We ran r2SCAN meta-GGA on Ti6VIn (space group R-3m) and found that its unscreened plasma energy of free electrons is 2.06 eV, its lowest plasmon is 15.69 eV, its sunlight absorbed by an opaque piece is 48 %, its daylight through a 10 nm film is 23 %, its width of hyperbolic range is 0.00 eV and its mean interband ε2 from 800 to 2500 nm is 30.